Simulation summary

crystal; symmetry; case; functional; remark; result
Ag3Zn3Al2; C2/m; (010) surface, film 4.6 angstroms in thickness; MACE-MPA-0 (machine-learned potential); -; surface energy σ 0.65 J/m2
Au8Ga2Sb; P-1; -; DFT-PBEsol; -; "cell length a 3.837 angstrom; lattice constant b 6.548 angstrom; c 8.305 angstrom"
Rb2KCu3As2; R-3m; -; DFT-PBEsol; -; "hole effective mass (harmonic mean over directions) 1.010 mₑ; isotropic shear modulus μ (Hill approximation) 8.91 GPa; VRH-averaged elastic modulus E 23.91 GPa; C11 40.94 GPa; C12 12.94 GPa; C13 18.26 GPa"
Rb3NiO2; P42/mnm; (100) surface, film 12.5 angstroms in thickness; DFT-PBEsol; -; total magnetic moment per atom 0.17 μB per atom
IrRhCo2; I-4m2; neutral Ir-site vacancy, 36-atom host supercell; DFT-PBEsol; -; "mean density of states in a window of roughly ±0.4 eV centred on E_F 1.433 states/eV per atom; DOS spin polarization near E_F -13.83 %; total spin moment per cell 21.69 μ_B; largest local magnetic moment (spin contribution) 1.315 μ_B"
NbIrCu4; F-43m; neutral Cu antisite on the Ir site, 24-site supercell, all Δμ = 0 relative to the elemental phases; optB86b-vdW; doubtful: it includes the strain energy of another functional's geometry; formation energy E_f 1.46 eV
ordered Sn0.5Ge1.5C; P3m1; (11-20) surface, film 7.2 angstroms in thickness; DFT-r2SCAN; -; "⟨d_NN⟩ 1.966 angstrom; separation of the film's two opposite outermost atomic planes 6.707 angstrom; closest atom–atom distance 1.852 angstrom"
ordered Hf0.25Zr0.75P; P3m1; neutral native P interstitial, 32-atom host supercell; DFT-HSE06; -; mean density of states in a window of roughly ±0.4 eV centred on E_F 0.348 states/eV per atom
LaRh2B2N; I4/mmm; -; r2SCAN+rVV10; -; mean density of states in a window of roughly ±0.2 eV centred on E_F 0.161 states/eV per atom
LiSrP; P63/mmc; (11-20) surface, 8.7 Å film; DFT-HSE06; -; calculated band gap E_g 1.54 eV
Ta2Sn2S7Se; P3m1; P substituting for S (site 1 of 7), 1 in 28; optPBE-vdW; -; mean density of states in a window of roughly ±0.4 eV centred on E_F 0.355 states/eV per atom
Y2S2Te; Immm; -; DFT-PBEsol; doubtful: it relaxed to a cell whose proportions differ from the given one's by over 8%; average volume per atom 29.1 Å³ per atom